ordered MoS₀.₅Te₁.₅ [P3m1, trigonal] was studied in GW (G₀W₀@r²SCAN), where its calculated largest gap near EF equals 0.622 eV and its calculated occupied-unoccupied gap equals 0.622 eV.
The In_Zn defect (next to 1 Se and 3 Te) in ordered Hg₀.₂₅Zn₀.₇₅Se₀.₂₅Te₀.₇₅ [Amm2, orthorhombic] (site fraction 1/12) was studied in r²SCAN+D3(BJ)-ATM, where its calculated largest gap near EF equals 0.335 eV and its calculated occupied-unoccupied gap equals 0.000 eV.
Within r²SCAN+D4, ordered Na₀.₅Li₀.₅HS [C2, monoclinic] is found to have a calculated largest gap near EF of 3.858 eV and a calculated occupied-unoccupied gap of 3.858 eV.
In₂Al₄PAs₅ [Cm, monoclinic] was studied in HSE, where its calculated largest gap near EF equals 1.954 eV and its calculated occupied-unoccupied gap equals 1.954 eV.
Within r²SCAN+rVV10, the neutral Oᵢ defect in orthorhombic potassium niobate (30-atom simulation cell) is found to have a calculated largest gap near EF of 2.164 eV and a calculated occupied-unoccupied gap of 2.164 eV.
The neutral Pbᵢ defect in Pb₂Se₅ [P1, triclinic] (35-atom simulation cell) was studied in HSE, where its calculated largest gap near EF equals 1.116 eV and its calculated occupied-unoccupied gap equals 1.116 eV.
The S_Se defect (next to 3 Sb) in Sn₂Sb₂Se₅ [P3̄m1, trigonal] (doped with 5% sulfur) was studied in HSE, where its calculated largest gap near EF equals 0.439 eV and its calculated occupied-unoccupied gap equals 0.439 eV.
A two-dimensional crystal of vanadium diselenide was studied in HSE, where its calculated largest gap near EF equals 0.882 eV, its calculated occupied-unoccupied gap equals 0.882 eV and its maximum atom-resolved spin moment equals 1.276 μ_B.
Ni substituting for Co in Cr2CoGaO6 [R3] (25% Ni) was studied in HSE, where its calculated largest gap near EF equals 2.391 eV, its calculated occupied-unoccupied gap equals 0.438 eV, its total magnetic moment per cell equals 25 μ_B and its maximum atom-resolved spin moment equals 2.882 μ_B.
The neutral V_Si defect in SrSi2-type barium disilicide (48-atom simulation cell) was studied in MS1, where its calculated largest gap near EF equals 0.403 eV and its calculated occupied-unoccupied gap equals 0.000 eV. As measured, undoped BaSi2 (Pnma) has a band gap of 1.3 eV.
Within DFT-LDA, Ge substituting for Sb in Na2ScSbSe4 [P2/m] (1 in 4) is found to have a calculated largest gap near EF of 1.161 eV and a calculated occupied-unoccupied gap of 0.000 eV.
Within HSE, the Ag_Cu defect in copper(II) tantalate [Imm2, orthorhombic] (site fraction 1/4) (remark: doubtful) is found to have a calculated largest gap near EF of 2.551 eV. Measurements on undoped CuTa2O6 (phase not stated) find a band gap of 2.4 eV.
BaUSi₂O₈ [Cmcm, orthorhombic] was studied in GGA-PBEsol, where its calculated largest gap near EF equals 2.445 eV and its calculated occupied-unoccupied gap equals 2.445 eV.
The neutral V_Cs defect in Cs₂TeCl₄Br₂ [I4/mmm, tetragonal] (36-atom simulation cell) was studied in HSE (remark: doubtful: the cell, or its vacuum, may be too small for this result), where its calculated largest gap near EF equals 2.727 eV.
SnPt₂S₄Se₂ [P3m1, trigonal] was studied in HISS, where its calculated largest gap near EF equals 1.515 eV and its calculated occupied-unoccupied gap equals 1.515 eV.
Within DFT-LDA, molybdenum ditelluride [P6̄m2, hexagonal] is found to have a calculated largest gap near EF of 0.797 eV and a calculated occupied-unoccupied gap of 0.797 eV. Measurements on MoTe2 (phase not stated) find a band gap of 1.0 eV (bulk).
hexagonal barium titanate was studied in HSE, where its calculated largest gap near EF equals 3.363 eV and its calculated occupied-unoccupied gap equals 3.363 eV. Measurements on BaTiO3 (P4mm) find a band gap of 3.05 eV (ceramic, 298 K).
Within HSE, the Ba_Cs defect (next to 1 Cl and 5 I) in ordered CsCl₀.₂₅I₀.₇₅ [Cmmm, orthorhombic] (site fraction 1/16) (remark: doubtful: the moment doesn't fit the electron count, so bands are partly filled on this k-mesh) is found to have a calculated largest gap near EF of 4.554 eV, a calculated occupied-unoccupied gap of 0.000 eV, a total magnetic moment per cell of 0.686 μ_B and a maximum atom-resolved spin moment of 0.039 μ_B.
Within HSE, the neutral V_Si defect (next to 3 C) in Si₄C₃Ge [Pmc2₁, orthorhombic] (32-atom simulation cell) is found to have a calculated largest gap near EF of 0.820 eV and a calculated occupied-unoccupied gap of 0.000 eV.
Within DD-RSH-CAM, ordered Mg₀.₇₅Cd₀.₂₅O [Cmmm, orthorhombic] is found to have a calculated largest gap near EF of 5.622 eV and a calculated occupied-unoccupied gap of 5.622 eV.
Br substituting for F in LiScF4 [I41/a] (1 in 16) was studied in SCAN+rVV10, where its calculated largest gap near EF equals 4.924 eV and its calculated occupied-unoccupied gap equals 4.924 eV.
ordered AlP₀.₂Sb₀.₈ [Imm2, orthorhombic] was studied in HISS+SOC, where its calculated largest gap near EF equals 1.468 eV and its calculated occupied-unoccupied gap equals 1.468 eV.
The O_F defect in RuAgF₆ [P3̄1c, trigonal] (doped with 2.78% oxygen) was studied in GGA-PBEsol, where its calculated largest gap near EF equals 0.485 eV and its calculated occupied-unoccupied gap equals 0.130 eV.
Within MS-PBEl, the Se_Ni defect in barium nickelate [P6₃mc, hexagonal] (site fraction 1/6) is found to have a calculated largest gap near EF of 0.775 eV and a calculated occupied-unoccupied gap of 0.775 eV.